Simulation summary

ωB97X-D3(BJ) predicts that gaseous ScCl2(SMe) (name: dichloro(methanethiolato)scandium) has a ZPVE of 1.137 eV, a min. harmonic vib. freq. of 51 1/cm and a largest harmonic wavenumber of 3178 1/cm.

DFT-LDA predicts that monoclinic (P21/c) ZrO2 with Y on 12.5% of the cation sites, Si on 6.25% of the cation sites and compensating vacancies on 3.12% of the O sites (stress-free, one quasi-random Zr26Y4Si2O62 cell) (remark: not checked against measurements; the monoclinic phase is strongly distorted) has a relative energy with respect to the ferroelectric Pca2_1 phase of 4.1 meV per formula unit.

B2GP-PLYP-D3(BJ)//ωB97X-D3(BJ) predicts that gaseous Al(acac)2⁻ (singlet, anion of: bis(acetylacetonato)aluminium) (remark: a ground state's spin is unsure) has a singlet–triplet splitting ΔE_ST (triplet minus singlet, no ZPE) of 0.02 eV.

r²SCAN+rVV10//rev-vdW-DF2 gives SiH2Cl on Mo(321) (remark: the same calculation in rev-vdW-DF2 missed its lab check; some starts fell apart, so it may be short-lived) a formation energy w.r.t. SiH4(g) + HCl(g) + H2(g) of -3.81 eV.